- atomic C on the Si-terminated CoSi2(111) surface, 2.0 C atoms/nm², most stable site: RPBE on rescaled rev-vdW-DF2 geometries (remark: the same calculation in rev-vdW-DF2 missed its lab check on pure metals; the thin clean slab is slightly more stable with its upper planes slid) ΔE_ads(C) vs. CH₄(g) − 2 H₂(g) (< 0 exothermic) 3.51 eV
- β-Si₃N₄(0001) slab carrying 6.0 OH and 6.0 NH surface groups per nm², reaction O-H* + MoCp2H2 → O-MoH2(C5H5)* + CpH (MoCp2H2 = bis(cyclopentadienyl)dihydridomolybdenum), slab cell with a surface area of 1.50 nm²: r2SCAN+rVV10 (remark: not checked against measurements; the slab has a lower form) ΔE, separated reactants → adsorbed products -0.06 eV, energy of the separated products relative to the separated reactants 1.13 eV, product desorption energy 1.19 eV
- amorphous phase of Si₂N₂O, reaction Si-N + NH3 → Si-NH2 + H-N of one molecule with one Si-N bond, representative scissile bond of 1.75 Å, attacked Si center 4-fold coordinated by N, departing N 3-fold by Si, angled 90° and 151° from that bond: PBE0-D3(BJ) on r2SCAN+rVV10 geometries (remark: barely checked against measurements; a learned potential made the glass; other bonds change too; probably about 0.2 eV too low, to judge by coupled cluster on molecules; the highest of 2 saddles; leaves out any barrier to the bond's final parting) ETS (vs. free gas + empty glass) 2.91 eV
- otherwise H-saturated Ge(110), reaction SiH2Cl* → SiH* + HCl(g) (elimination from an adsorbed fragment; the group's Cl leaves with one of its own H atoms) at two bonded surface atoms (Ge-SiH2Cl and Ge-H), lateral cell area of 1.36 nm²: transition-state theory on rev-vdW-DF2//r2SCAN+rVV10 (remark: not checked against measurements; the products lie above the transition state) log10[k(300 °C)/s⁻¹] -6.1, log10[k(400 °C)/s⁻¹] -3.2, log10[k(500 °C)/s⁻¹] -1.0
- the aqueous cleavage of the Ge-Ge bond of Ge(GeH3)(OH)2-GeH3 (a cluster model of germanium) by water (helped by F⁻), 3 further explicit waters, etchant at 1 mol/L, direct path with no adduct: PBE0-D3(BJ)/SMD//B3LYP-D4 (remark: this method missed its lab check; in ωB97M-V/SMD it lies below a neighboring minimum, so is no barrier from that side) relative Gibbs energy of TS2 (hydrogen transfer, 25 °C, separated reactants as zero) 110.9 kJ mol⁻¹
- θ-Al₂O₃ (No. 12), Si substituting for Al complexed with an Al-site vacancy, lowest-energy configuration for each charge state: r2SCAN (remark: not checked against measurements) lowest principal elastic dipole moment at charge -2 and EF = Ev (positive sign: defect expands the lattice) -19.2 eV, intermediate principal value of the elastic dipole tensor (positive = expansive) for charge state -2, Fermi level at the VBM 0.9 eV, highest principal component of the elastic dipole tensor, P_max (charge state -2, Fermi level at the valence band maximum, positive for expansion of the host) 5.8 eV
- cubic Mo (No. 229), uniaxial deformation normal to the (111) planes, Poisson effect suppressed: PBEsol true tensile stress σ at ε = 1.2% 4.84 GPa, true tensile stress σ at ε = 3% 11.2 GPa, true tensile stress σ at ε = 6% 20.0 GPa, true tensile stress σ at ε = 9% 27.0 GPa, true tensile stress σ at ε = 12% 32.4 GPa
- isolated neutral Na–Cs atom pair, b = 0 trajectory on the lowest electronic state found, as a function of relative translational energy: scalar-relativistic Hartree-Fock (remark: not checked against measurements; the basis may hold a barely bound electron too tightly) r_min(E = 3000 eV) 0.3517 Å
- antipolar orthorhombic (Pbca) HfO2 with Ca on 3.12% of the cation sites and compensating vacancies on 1.56% of the O sites, clamped to the polar phase's (111) plane at 0% biaxial strain, in its own lowest orientation, one quasi-random Hf31CaO63 cell: r2SCAN+rVV10 (remark: not checked against measurements) shortest axis of the pseudocubic unit cell 5.008 Å, intermediate axis length of the pseudocubic unit cell 5.067 Å, long-axis lattice parameter of the pseudocubic cell 5.233 Å
- P substituting for Ru at the coincidence interface of RuAl(110) with Si-terminated 3C-SiC(111), most stable site, one solute atom per 1.64 nm², matched at 13:20 surface cells, rotated by 16.1°, SiC strained by 0.8% and -1.3%: r2SCAN (remark: an idealized interface, with no sites tried inside the SiC; the host has moments that may be an artifact) distance from the P solute to the nearest Si atom 2.43 Å, distance from the P solute to the nearest Ru atom 2.44 Å, distance from the P solute to the nearest Al atom 2.45 Å, Bader partial charge of the P impurity atom -1.42 e, Hirshfeld magnetic moment of the P solute 0.00 μ_B, atomic volume of the P solute (Voronoi) 14.8 Å^3
- bare anatase TiO2(101), ligand transfer O* + Hhfac → O-H* + hfac*, which hands hfac to a top Ti atom (originally bonded to 5 O), 1.55 nm² cell: r2SCAN+rVV10 O-Ti separation at the saddle point (bond formed in the reaction) 2.19 Å, H-O separation at the saddle point (bond formed in the reaction) 1.30 Å, hydrogen-oxygen distance in the transition-state geometry, for the bond that breaks 1.12 Å, lower bound on the imaginary-mode wavenumber of the transition state 485 1/cm
- alpha-quartz GeO₂ (No. 152), Ge-site vacancy complexed with an interstitial H atom, q = -1: r2SCAN net Bader charge of one oxygen atom located 1.0 Å from the centre of the defect -0.59 e, net Bader charge of one oxygen atom located 1.8 Å from the centre of the defect -1.26 e, net Bader charge of one oxygen atom located 2.1 Å from the centre of the defect -0.61 e, net Bader charge of one oxygen atom located 2.3 Å from the centre of the defect -1.22 e, net Bader charge of one germanium atom located 2.4 Å from the centre of the defect 2.49 e, average Bader charge of 2 Ge atoms 3.2 Å from the defect center 2.46 e
- isolated neutral C–Kr atom pair, lowest-energy electronic solution found, vs. two non-interacting atoms: scalar-relativistic r2SCAN (remark: not checked against measurements) potential energy of interaction with the atoms 0.9 Å apart 71.75 eV, potential energy of interaction with the atoms 1 Å apart 44.61 eV, potential energy of interaction with the atoms 1.1 Å apart 27.65 eV, potential energy of interaction with the atoms 1.2 Å apart 17.17 eV, potential energy of interaction with the atoms 1.3 Å apart 10.71 eV, potential energy of interaction with the atoms 1.4 Å apart 6.712 eV
- isolated neutral Be–Ir atom pair, lowest-energy electronic solution found, vs. two non-interacting atoms: scalar-relativistic CCSD(T) (remark: not checked against measurements; lacks spin-orbit coupling, which matters here) potential energy of interaction with the atoms 1.3 Å apart 6.482 eV, potential energy of interaction with the atoms 1.4 Å apart 2.637 eV, potential energy of interaction with the atoms 1.5 Å apart 0.232 eV
- non-crystalline In–Ga–Zn oxide with [In]:[Ga]:[Zn] = 3:1:2, Zn atom (bonded to 4 O at 1.96 to 2.03 Å), defect-free, melt-quenched sample 5: r2SCAN with semicore states (remark: such values missed their lab check; a learned potential made the glass) ⁶⁷Zn C_Q -4.3 MHz
- the gas-phase dissociative electron attachment e⁻ + AlCl(NMe2) → AlCl + NMe2⁻: ωB97M-V//ωB97X-D3(BJ) (remark: not checked against measurements) thermodynamic threshold (T = 0 K) 1.22 eV